Formula & Symmetry & System & Theory & Result \\
\hline
ordered Hf0.5Ti0.5Au & P4mm & at 10 GPa & r2SCAN & unit-cell parameter a 3.348 angstrom; lattice constant c 6.089 angstrom; ρ 15.09 g/cm3; average nearest-neighbour interatomic distance 2.742 angstrom; minimum first-shell distance around Hf 2.784 angstrom; longest Hf bond length in the first coordination shell 3.348 angstrom \\
ordered CdSiP1.5As0.5 & C2 & - & r2SCAN & unit-cell parameter a 12.01 angstrom; lattice parameter b 5.730 angstrom; lattice constant c 5.770 angstrom; ρ 4.259 g/cm3; average nearest-neighbour interatomic distance 2.345 angstrom; conventional unit cell angle β 118.2 degrees \\